First-principles data

## Ni₄Pt₅ (I4/mmm)
r2SCAN+rVV10 results
formation enthalpy: -0.1 eV atom⁻¹

## PaVO₅ (Pbcm)
r2SCAN results
formation enthalpy: -3.2 eV atom⁻¹

## Ra3Ru2O7 (I4/mmm)
r2SCAN results
formation enthalpy: -2.1 eV atom⁻¹

## Ta₆CN (P3̄1c)
r2SCAN results
formation enthalpy: -0.5 eV atom⁻¹